Computed values

Formula	Space group	System	Theory	Remark	Density of states at the Fermi level [states/(eV atom)]
cubic hafnium nitride (HfN)	Fm-3m, No. 225	random substitution of nitrogen by fluorine, defect-to-lattice-site ratio 12.0:100, corresponding to 24% of the nitrogen positions	r2SCAN on PBEsol geometries	the lattice partly rebuilt itself on relaxing; a cell changed shape, which a film might not allow	0.29
cubic Cu	Fm-3m, No. 225	random substitution of copper by iridium, N_defects/N_sites = 2.9/100	DFT-PBEsol	-	0.31
cubic Ir	Fm-3m, No. 225	random substitution of iridium by magnesium, N_defects/N_sites = 2.9/100	DFT-PBEsol	-	0.88
cubic intermetallic Al3Sc	Pm-3m, No. 221	random substitution of aluminum by zinc, defect-to-lattice-site ratio 5.8:100, corresponding to 8% of the aluminum positions	DFT-PBEsol	-	0.32
structurally amorphous Mo45Si30O25	-	amorphized by a melt-quench cycle	DFT-PBEsol	its elements have begun to separate, so it may depend on the cell's size; a learned potential made the glass	0.46
cubic osmium silicide (OsSi)	Pm-3m, No. 221	suspended 0.97 nm diameter [110]-oriented nanowire, modeled as a periodic Os12Si12 cell of 24 atoms	PBEsol + non-self-consistent spin-orbit coupling on rescaled r2SCAN geometries	-	0.503
amorphous Co35W65	-	melt-quenched, begun with parallel moments	DFT-PBEsol	not fully relaxed; a learned potential made the glass	0.98
cubic zirconium nitride (ZrN)	Fm-3m, No. 225	suspended 0.45 nm diameter [100]-oriented nanowire, modeled as a periodic Zr3N3 cell of 6 atoms	PBEsol + non-self-consistent spin-orbit coupling on rescaled r2SCAN geometries	run without spin, though it may be magnetic	0.924
Ta	Im-3m	randomly placed Ru atoms on Ta sites, 6.0 per 100 lattice sites	r2SCAN on PBEsol geometries	-	1.1
Ru2Al3	I4/mmm	randomly placed interstitial N atoms, 6.0 per 100 lattice sites	DFT-PBEsol	-	0.16
TiAl	P4/mmm	free-standing 3.01 nm thick (111) film, indices of the four-atom cell, 13 atomic layers	DFT-r2SCAN	magnetic here, unlike the bulk, perhaps spuriously; functionals differ widely on its moments	0.692
structurally amorphous Ti45Al30O25	-	amorphized by a melt-quench cycle	DFT-PBEsol	a learned potential made the glass	0.65
NbAs	I41md	free-standing 4.12 nm thick (001) film, 28 atomic layers, unlike faces with the top one Nb-terminated	RPBE on rescaled r2SCAN geometries	-	0.214
CuAl2	I4/mcm	randomly placed Hf atoms on Al sites, 2.9 per 100 lattice sites, or 4% of the Al sites	r2SCAN on PBEsol geometries	many defects may have changed form on relaxing	0.32
cubic Ni	Fm-3m, No. 225	isolated 1 nm thick (111) slab, 5-atomic-layer-thick film	r2SCAN on rescaled PBEsol geometries	-	1.03
cubic intermetallic NiAl	Pm-3m, No. 221	random substitution of aluminum by silver, defect-to-lattice-site ratio 11.8:100, corresponding to 24% of the aluminum positions	LDA on PBEsol geometries	-	0.48